At the DFT (PBEsol) level, magnesium metastannate (MgSnO3) (Pnma) shows a density of 5.747 g/cm³, a mean distance to the nearest neighbour of 2.042 Å, a lattice constant a of 5.409 Å, a lattice constant b of 7.738 Å, a lattice constant c of 5.275 Å and a mean distance from the Mg site to its 8 nearest neighbours of 2.388 Å.